NO adsorbed on fluorinated bixbyite In2O3(111), with 3.4 bridging F per nm², coverage 0.56 per nm², intact by r2SCAN+rVV10 (remark: a self-trapped state could be lower; the gap nearly closes, so it's sensitive to the cell and method; a bond of the surface opens) → nonlocal correlation contribution to the adsorption energy (dispersion) -0.18 eV, change in vibrational zero-point energy (ZPE) due to adsorption 0.10 eV, harmonic wavenumber of the highest-frequency adsorbate mode 1322 cm⁻¹
Cl2 adsorbed on the clean Ni(111) surface, coverage 1.20 per nm², reacted: split into 2 × Cl (on Ni), 1 Cl-Cl bond opened by r2SCAN+rVV10 → nonlocal correlation contribution to the adsorption energy (dispersion) -0.34 eV
AlEt3 adsorbed on fluorinated anatase TiO2(101), with 5.2 terminal F and 5.2 bridging F per nm², coverage 0.86 per nm², intact by r2SCAN+rVV10 (remark: the gap nearly closes, so it's sensitive to the cell and method; at best metastable, as a reacted form is lower in r2SCAN+rVV10) → nonlocal correlation contribution to the adsorption energy (dispersion) -0.49 eV
Cl2 adsorbed on the clean Pd(111) surface, coverage 0.95 per nm², reacted: split into 2 × Cl (on Pd), 1 Cl-Cl bond opened by r2SCAN+rVV10 → nonlocal correlation contribution to the adsorption energy (dispersion) -0.38 eV
F2 adsorbed on bare Ti-terminated TiN(111), coverage 1.08 per nm², reacted: split into 2 × F (on Ti), 1 F-F bond opened by r2SCAN+rVV10 (remark: the slab's magnetism is unchecked; the slab's magnetism is probably much exaggerated) → nonlocal correlation contribution to the adsorption energy (dispersion) -0.14 eV